PBEsol gives a (110)-oriented surface of orthorhombic Y₃RhPd₂InSn₂ (#38) (3.6 Å thick) a surface energy of 1.32 J/m².

r2SCAN predicts that a neutral N vacancy (next to 3 Ti and 3 Zr) in ZrTiN2 (P-3m1) (32-atom cell) has a mean outward shift of the defect site's first shell of neighbours of 0.051 Å and a largest shift of a host atom of 0.148 Å.

HSE06 gives tetragonal NaBeP (#129) a formation energy of -0.53 eV per atom.

LDA predicts that Sc2Ti2MoAl3 (F222) (remark: doubtful: the average over energy may be far from the value at the Fermi level itself, and can even change the other way) has a density of states within about 0.4 eV of the Fermi level of 0.554 states/eV per atom.

r²SCAN+rVV10 gives Au substituting for Co in CaCoSb2 (P4/nmm) (1 in 8) (remark: doubtful) a density of states within about 0.4 eV of the Fermi level of 0.485 states/eV per atom and a net spin moment of the cell of 8.178 μB.

PET-OMat-S (machine-learned potential) predicts that orthorhombic V₂WFe₄Ga (#47) has a volume of 12.4 Å³ per atom.

rVV10 predicts that a Ti dopant on a Nb site (TiNb) (site 3 of 3) in hexagonal NbSe₂ (#187) (sublattice concentration 1/12) (remark: doubtful: the cells may be in different spin or electronic states, so their differences needn't come from the stated change) has a net spin moment of the cell of 5.413 μB.

BLYP predicts that a slab cut parallel to the (100) plane of CaRuCuSi₂ (about 8 Å thick, with lanthanum in place of the outermost calcium) has a work function of 3.08 eV.

rev-vdW-DF2 predicts that a neutral W vacancy defect (VW) (next to 2 Mo and 6 W) in tetragonal W₈Mo (#139) (27-atom supercell, W-rich conditions) (remark: doubtful: it includes the strain energy of another functional's geometry) has a formation energy of 3.54 eV.

HSE06 gives rhombohedral CoNi₃ (#166) a density of states within about 0.2 eV of the Fermi level of 0.358 states/eV per atom, a spin polarisation near the Fermi level of -43.97 % and a largest spin moment on one atom of 1.983 μB. Measurements on CoNi3 (Fm-3m) find an ordered moment of 1.9 μB (for Co, neutron diffraction).

vdW-DF predicts that the (001) surface of Au8InSn2 (C2/m) (6.4 Å film) (remark: doubtful: it includes the strain energy of another functional's geometry) has a surface energy of 0.63 J/m².

r2SCAN gives a S dopant on a Sb site (SSb) in tetragonal K₂CaCdSb₂ (#115) (sublattice concentration 1/8) a lattice constant c of 8.363 Å, a mean distance from the doped site to its 4 nearest neighbours of 3.050 Å and a change in volume per atom of -1.430 %.

r2SCAN predicts that a neutral Co-on-Hf antisite in Hf2Co6B (P4/mmm) (36-atom cell) (remark: doubtful) has a mean outward shift of the defect site's first shell of neighbours of -0.087 Å and a largest shift of a host atom of 0.113 Å.

PBEsol gives the (100) surface of Ti2RuNiGe2 (Pmn21) (5.7 Å film) (remark: doubtful: the cells may differ in a second way, such as a distortion that only some of them made, so their differences needn't come from the stated change) a surface energy of 2.25 J/m².

TM predicts that a (100)-oriented surface of monoclinic Fe₂Co₃Ni₂ (#12) (11.5 Å thick) has a work function of 4.19 eV.

GW (G0W0@HSE06) predicts that Nb substituting for Ge in GeS2 (I-42d) (1 in 10) (remark: doubtful) has a calculated widest gap near the Fermi level of 1.998 eV. In experiments on undoped GeS2 (phase not stated), the band gap is 3.4 eV.

optB86b-vdW gives a Te dopant on a S site (TeS) in hexagonal ScInS₂ (#194) (sublattice concentration 1/16) (remark: doubtful: it includes the strain energy of another functional's geometry) a substitution energy of 1.55 eV.

HSE06 predicts that the (100) surface of SrPdAuSi2 (I-4m2) (8.7 Å film) has a density of states within about 0.2 eV of the Fermi level of 0.465 states/eV per atom.

LDA gives Ga substituting for Cd (next to 4 Te) in Cd2Zn3S2Te3 (Cm) (1 in 6) a calculated gap between filled and empty levels of 0.000 eV.

HSE06 gives a Ta dopant on a Ti site (TaTi) in tetragonal ZrTi₂Pt₉ (#123) (sublattice concentration 1/4) (remark: doubtful: the average over energy may be far from the value at the Fermi level itself, and can even change the other way) a density of states within about 0.4 eV of the Fermi level of 0.491 states/eV per atom.

OFR2 predicts that a Zn dopant on a Nb site (ZnNb) in L12 NbRu₃ (sublattice concentration 1/8) has a density of states within about 0.4 eV of the Fermi level of 1.131 states/eV per atom.

r²SCAN+SOC gives a neutral Sb vacancy defect (VSb) (site 2 of 2) in tetragonal Sr₈Sb₅Te (#82) (28-atom simulation cell) a density of states within about 0.4 eV of the Fermi level of 0.104 states/eV per atom.

HSE06 predicts that a neutral H interstitial (Hᵢ) in tetragonal Mg₃Pd₁₂Ag (#123) (pure-element reservoirs, 32-atom supercell) (remark: doubtful: it includes the strain energy of another functional's geometry) has a formation energy of -0.46 eV.

HSE06 gives a (010)-oriented surface of orthorhombic Bi₂InSbTe₆ (#44) (12.7 Å thick) (remark: doubtful: it includes the strain energy of another functional's geometry) a surface energy of 0.03 J/m².

HISS gives the (010) surface of CuFe2S3 (Pnma) (9.6 Å film) (remark: doubtful) a calculated smallest direct gap of 1.454 eV.

vdW-DF3-opt1 predicts that Sc substituting for La in LaIrH6 (R-3m) (1 in 4) has a calculated widest gap near the Fermi level of 2.073 eV and a calculated gap between filled and empty levels of 2.073 eV.

PBEsol gives Sr2MnFeO6 (P4/mmm) a density of states within about 0.4 eV of the Fermi level of 0.346 states/eV per atom, a spin polarisation near the Fermi level of 34.85 % and a largest spin moment on one atom of 2.716 μB.

r2SCAN gives hexagonal TiTaAl (#194) a density of states within about 0.2 eV of the Fermi level of 0.345 states/eV per atom.

PBEsol predicts that tetragonal TiMo₂ (#139) has an elastic Debye temperature of 443.1 K.

r2SCAN predicts that Ca2Zn3Al (Cm) has a density of states within about 0.2 eV of the Fermi level of 0.416 states/eV per atom.

PBEsol gives a neutral Zn vacancy defect (VZn) in tetragonal NbPd₅Zn (#123) (pure-element reservoirs, 28-atom supercell) a formation energy of 2.63 eV.

TASK gives a (11-20)-oriented surface of rhombohedral Cd₄HgS₂Se₃ (#160) (4.2 Å thick) an electron affinity of 3.14 eV.